We ran r2SCAN+rVV10 on the reaction SiH2Cl* → SiH2* + Cl* (decomposition of an adsorbed fragment; the group's Cl moves to a surface Ge atom that is three or more bonds from its site, and its Si atom bonds to a surface Ge atom that is two bonds from its site) at the two atoms of one dimer (Ge-SiH2Cl and Ge-Cl) on Ge-terminated Si(001)-(2×1), clean apart from the reaction site, with Ge as the top atomic layer (2.36 nm² simulation cell) and found that its zero-point correction to the activation barrier is -0.02 eV.
When the reaction Si2H5* → SiH(SiH3)* + H* (decomposition of an adsorbed fragment; the group's H moves to a surface Si atom that is two bonds from its site, and its Si atom bonds to a surface Si atom that is two bonds from its site) at the two atoms of one dimer (Si-Si2H5 and Si-H) on otherwise clean Si(001)-(2×1) surface (2.36 nm² simulation cell) is calculated with r2SCAN+rVV10 (remark: a bare dimer is flat rather than buckled in some state; other bonds change too), the zero-point correction to the activation barrier is -0.09 eV and the zero-point correction to the reaction energy is 0.02 eV.
We ran r2SCAN+rVV10 on the ligand transfer F* + SiCl4 → Cl* + SiFCl3, which hands Cl to a top Si atom (originally bonded to 3 O and 1 F) on a-SiO2 with an areal fluorine density of 4.1×10¹⁴ cm⁻² (in-plane supercell area: 1.45 nm2) (remark: one patch of a glass that a learned potential made) and found that its zero-point correction to the activation barrier (from the adsorbed state) is -0.02 eV, its zero-point correction to the transition-state energy (relative to the separated reactants) is 0.00 eV, its zero-point correction to the adsorption energy before reaction is 0.02 eV and its zero-point correction to the reaction energy (from the separated reactants to the separated products) is 0.00 eV.